DFT results

1. hexagonal Y2O2S (P-3m1), (0001) surface, ending in O over Y, from the bulk band edges: hybrid DFT (HSE06) E_vac − E_VBM 5.93 eV
2. triclinic AgTa2F12 (101) (P-1), top layer 2 F, then F, from the bulk band edges: r2SCAN+rVV10 E_vac − E_VBM 9.35 eV
3. clinopyroxene NaGe2VO6 (110), top layer O, then VO, from the bulk band edges: hybrid DFT (HSE06) E_vac − E_VBM 6.71 eV
4. tetragonal PrZnSbO (101) (P4/nmm), top layer Sb, then ZnO, from the bulk band edges: hybrid DFT (HSE06) (remark: 4f levels left out) E_vac − E_VBM 4.53 eV